DFT results

Crystal & Space group & Case & Theory & Remark & Result \\
\hline
AlN(10$\bar{1}$0) fully covered with Al-NH$_2$ and N-H groups (one NH$_2$ per top Al, one H per top N) & - & N atom (in H7N3Ta; bonded to 3 H and Ta) of the adsorbed product of the step N-H* + N-Ta(NH2)4* → (N)2Ta(NH2)3* + NH3 (earlier: TaCl5 binds at N-H and loses Cl as HCl, then NH3 replaces the grafted group's Cl with NH2, releasing HCl (four times)), coverage 1.08 per nm² & r2SCAN ΔSCF on r2SCAN+rVV10 geometries & its lab check passed, but had no case like this; one NH2 had gained or lost an atom beforehand, which the equation doesn't show; the product may have lower forms & N 1s binding energy (referenced to the vacuum level of the adsorbate-free surface, calibrated to one measured line) 405.47 eV; N 1s binding energy shift relative to the substrate peak 4.60 eV; N 1s BE shift from the substrate line (initial-state part only) 2.53 eV; final-state term of ΔE$_B$(N 1s) relative to the substrate peak 2.07 eV \\
regular Si-O bond near the interface of HfO2/nitrided SiO2 on Si(001) & - & 1.4 Å into the amorphous SiO2 from interface 2, the first interface of SiO2 with HfO2, total charge 0, reaction: Si-O + H2 → Si-H + H-O & HSE & one path at one site in one model; an end point may not be fully relaxed; the reactants have a lower arrangement; not checked against measurements & IS energy referenced to the separated reactants, neutral site and gas-phase H$_2$ 0.20 eV \\
Ga$_7$AlAs$_8$ & F$\bar{4}$3m, No. 216 & phosphorus interstitial, an ordered alloy & r²SCAN & the spin is unsure; a lower state may be missing & number of unpaired electrons in the +1 charge state 0.0; number of unpaired electrons in the 0 charge state 1; number of unpaired electrons in the -1 charge state 0.0; μ_P in the PAW sphere at defect charge state q = 0 0.13 Bohr magnetons \\
BeSe & F-43m & cleavage on the (100) plane, with a stepped cut in a cell of 5.17 × 5.17 Å & HSE06 on r2SCAN geometries & not checked against measurements; may depend on the slab's thickness & relaxed work of separation W$_{sep}$ for the lowest-energy structure found with r2SCAN (both surfaces combined) 1.856 J/m2 \\
wurtzite Zn0.67Mg0.33O with Sc on 8.33% of the cation sites and compensating vacancies on 4.17% of the cation sites & - & stress-free, one quasi-random Zn26Mg16Sc4O48 cell, single domain & r2SCAN+rVV10 & not checked against measurements & C$_{11}$ 188 GPa; C$_{12}$ 117 GPa; C$_{13}$ 104 GPa; C$_{33}$ 97 GPa; C$_{44}$ 42 GPa \\
tantalum monocarbide & Fm$\bar{3}$m, No. 225 & free-standing (100) slab, 0.89 nm thick,, 4 atomic layers & r²SCAN & - & N(E$_F$) 0.268 states/(eV atom) \\
IGZO & P2/m, No. 10 & silicon substitutional on gallium complexed with an indium vacancy defect, with its cations ordered, on the In site with 6 O neighbours at a mean 2.19 Å, net spin 2 μB at charge +2 and 1 μB at charge +1 & DD-r2SCAN & the same atoms are lower as another defect; such values missed their lab check & Franck–Condon shift d$_{FC}$ in charge state +2, from the geometry of charge state +1 1.18 eV; HR factor, q = +2, starting at the q = +1 geometry 37; effective phonon energy ħΩ in charge state +2, along the +2/+1 configuration coordinate 28 meV; Franck–Condon shift d$_{FC}$ in charge state +1, from the geometry of charge state +2 1.29 eV; HR factor, q = +1, starting at the q = +2 geometry 36; effective phonon energy ħΩ in charge state +1, along the +2/+1 configuration coordinate 32 meV \\
gas-phase dissociative ionization e⁻ + Co(tBu-dad)2 → Co(tBu-dad) + tBu-dad⁺ + 2 e⁻ & - & tBu-dad: 1,4-di-tert-butyl-1,4-diazabutadiene & r2SCAN-D4//ωB97X-D3(BJ) & not checked against measurements; a ground state's spin is unsure & thermochemical reaction threshold ΔE(0 K) 11.62 eV \\